Calculated properties

At the r2SCAN meta-GGA level, the (100) surface plane of CaZnP in C2/m (slab thickness = 9.6 Å) shows a surface energy of 1.08 J/m².
At the HSE06 hybrid DFT level, gallium replacing germanium in magnesium germanium phosphide in I-42d (1 of 10 replaced) shows a calculated widest gap near the Fermi level of 2.081 eV and a calculated gap between filled and empty levels of 0.000 eV. Experimentally, undoped MgGeP2 (sphalerite, F-43m) has a band gap of 2.0 eV.
At the BEEF-vdW level, a neutral vacant tungsten site in WSi5C6 in Pmm2 (48-atom supercell, referenced to the pure elements) (remark: doubtful: it includes the strain energy of another functional's geometry) shows a formation energy of 1.57 eV.
At the HSE06 hybrid DFT level, cobalt replacing nickel in Ca2Rh3Ni in R-3m (1 of 4 replaced) (remark: doubtful: it includes the strain energy of another functional's geometry) shows a substitution energy of -0.88 eV.
According to BEEF-vdW, a neutral vacant calcium site (site 2 of 3) in SrCa6Mg2 in P4/mmm (36-atom host supercell) has a density of states within about 0.4 eV of the Fermi level of 1.160 states/eV per atom.
At the SOGGA level, the (100) surface of IrGe in Pnma (11.1 Å film) (remark: doubtful) shows a density of states within about 0.2 eV of the Fermi level of 0.549 states/eV per atom.
According to rev-vdW-DF2, Ti5Ru4Pd in P4/mmm has a calculated band gap of 0.00 eV.
According to DFT-LDA, iridium replacing platinum in Ra2ScPtO6 in Fm-3m (1 of 4 replaced) has a largest spin moment on one atom of 1.068 μB.
According to r2SCAN meta-GGA, the (11-20) surface of Al4P2AsSb in P3m1 (8.0 Å film) has an electron affinity of 3.81 eV.
At the HSE06 hybrid DFT level, the (11-20) surface plane of Sn5STe4 in R-3m (slab thickness = 8.8 Å) shows a calculated band gap of 0.95 eV.
At the HSE06 hybrid DFT level, indium replacing germanium (next to 2 Ge, 2 Ta and 7 V) in Ta3V7Ge6 in P-62m (1 of 12 replaced) shows a density of states within about 0.4 eV of the Fermi level of 0.374 states/eV per atom.
At the DFT (PBEsol) level, manganese replacing copper in stannite CZTSe (1 of 8 replaced) (remark: doubtful: the moment doesn't fit the electron count, so bands are partly filled on this k-mesh) shows a net spin moment of the cell of 4.517 μB and a largest spin moment on one atom of 4.020 μB.
According to r2SCAN meta-GGA, the (110) surface plane of CaSc4Ni5 in P4/mmm (slab thickness = 9.0 Å) has a density of states within about 0.2 eV of the Fermi level of 0.620 states/eV per atom.
At the optPBE-vdW level, Pt3Cu7 in C2/m (remark: doubtful: it includes the strain energy of another functional's geometry) shows a formation energy of -0.12 eV per atom.
According to r2SCAN meta-GGA, the (100) surface of LaIr2B2C in I4/mmm (9.6 Å film) has a density of states within about 0.2 eV of the Fermi level of 0.383 states/eV per atom.
According to PBEsol+DMFT, orthorhombic LuFeO3 has a largest lasting moment of a d shell in the paramagnet of 4.656 μB and a largest instantaneous moment of a d shell of 4.688 μB.